Compound; Space group; System; Functional; Remark; Result
CrZr3Si4C8; P1, no. 1; -; WC; -; "density of states within about 0.4 eV of the Fermi energy 0.309 states/eV per atom; spin polarization around the Fermi energy 15.84 %; max. atomic spin moment m_s 0.618 μB"
TiZrHf2O8; C2/m, no. 12; biaxially strained by +1.5% in the (001) plane; GAM; -; calculated energy band gap 2.41 eV
Gd2Au2In; P4/mbm; -; r2SCAN; -; bulk modulus B 86 GPa
WNiSe4; P2/c, no. 13; ε_[100] = +0.75%, uniaxial; PBEsol+DMFT; -; calculated energy band gap 0.00 eV
Co4P6N12S; I-43m, no. 217; -; PET-OMat-S (machine-learned potential); "not the ground state; without LO-TO splitting"; highest optical phonon frequency at Γ 1062 cm-1
HfCu2Cs2Se4; C222, no. 21; -; PET-OMat-S (machine-learned potential); -; lowest zone-center optical phonon frequency (negative if imaginary) 45.08 cm-1
MnU2; P6/mmm, no. 191; -; PBEsol; -; magnetic moment 0.40 μ_B/atom
GaAl5Ni6; Cmmm, no. 65; -; HSE06; -; volume 11.8 Å³ per atom
Ti4SiC3 MAX phase; -; constrained to the Ti4GaC3 lattice; r2SCAN; -; density of states within about 0.4 eV of the Fermi energy 0.278 states/eV per atom
GaHg2NaS4; P1, no. 1; -; PBEsol; -; "harmonic mean of the directional hole effective masses 0.365 m_e; total energy with respect to the I-42m-ordered phase 26.16 meV/atom"
Pb5Se2S2Te; Immm, no. 71; -; r2SCAN; -; calculated energy band gap 0.54 eV
TiCaN2O8; P-3, no. 147; -; AK13; doubtful; CBM effective mass 7.12 m_e
Ca4SbBr5; C2/m, no. 12; -; HISS; -; "calculated E_g^dir 2.439 eV; harmonic mean of the directional hole effective masses 0.570 m_e"
SnPd5Te2; I4/mmm, no. 139; -; r2SCAN+D3(BJ); -; density of states within about 0.2 eV of the Fermi energy 0.359 states/eV per atom
Cu2Rb5KBr4; C2/m, no. 12; constrained to the KRb5Au2Br4 lattice; HSE06; -; "average nearest-neighbour interatomic distance 3.442 Å; mean distance d_avg of the 6 nearest atoms from the Cu site 3.538 Å"
Pt4UB; P6/mmm, no. 191; -; r2SCAN; doubtful: the cells may be in different spin or electronic states, so their differences needn't come from the stated change; "density of states within about 0.4 eV of the Fermi energy 0.703 states/eV per atom; spin polarization around the Fermi energy 54.76 %; max. atomic spin moment m_s 2.340 μB"